PBE+D3(BJ) gives ScSbSe2Te in R3m a formation energy of -0.92 eV/atom. PET-OMat-S (machine-learned potential) predicts that tetragonal VMnN in I4₁md has an elastic constant C44 of 63.17 GPa. PBEsol predicts that the (010) surface of ScAl2In3N6 in C2/m (4.7 Å film) has a mean distance to the nearest neighbour of 2.078 Å, a distance between the film's outermost nuclei of 3.474 Å and a shortest distance between two atoms of 1.955 Å. PBEsol gives the (001) surface of YNbO4 in P2/c (5.3 Å film) an ionization potential of 7.27 eV. PBEsol gives tetragonal VNbO₄ in P4̄2₁m a formation energy of -2.62 eV/atom. PBE predicts that monoclinic Sc₂TiSiO₇(010) in Cm (t_film = 4.3 Å) has a calculated band gap of 3.30 eV. PET-OMat-S (machine-learned potential) predicts that Ni-site Pd in rhombohedral TiNiSi₄ in R3̄m (1-in-4 replacement) has a substitution energy of 0.56 eV. PBE0@PBE gives trigonal ordered CdSe₀.₅Te₀.₅(112̄0) in P3m1 (t_film = 9.1 Å) a calculated band gap of 2.82 eV. PBE predicts that a neutral Ge vacancy (site 1 of 3) in Si2CGe in P3m1 (36-atom cell) has a density of states within about 0.4 eV of the Fermi level of 0.180 states/eV per atom. PBE gives monoclinic ordered Ge₀.₂Si₀.₈ in Cm a lattice constant a of 6.761 Å, a lattice constant b of 3.905 Å and a lattice constant c of 16.06 Å. revPBE predicts that hexagonal HfWN₂(112̄0) in P6̄m2 (t_film = 8.8 Å) has a work function of 3.74 eV. WC gives tetragonal WSi₂(100) (t_film = 6.5 Å) a density of states within about 0.2 eV of the Fermi level of 0.711 states/eV per atom. Stillinger-Weber (force field) predicts that orthorhombic Zn₅S₂Se₂Te in Imm2 has a volume of 22.8 Å³/atom. PBEsol gives Mg2SnSiN4 in P21 a shear modulus (Hill average) of 77.81 GPa, a Young's modulus (Hill average) of 198.5 GPa, a highest zone-centre vibration of the computed cell of 855.5 cm⁻¹, a Poisson's ratio (Hill average) of 0.275, a longitudinal speed of sound in a polycrystal of 7.645 km/s and a transverse speed of sound in a polycrystal of 4.256 km/s. HSE06@PBE gives ilmenite-type ZnGeO₃(112̄0) in R3̄ (t_film = 10.0 Å) (remark: doubtful: the cells may differ in a second way, such as a distortion that only some of them made, so their differences needn't come from the stated change) a calculated smallest direct gap of 3.587 eV. HSE06@PBE gives monoclinic Sn₃Ge₃SeS₂Te₃(010) in Cm (t_film = 18.6 Å) a calculated smallest direct gap of 0.775 eV.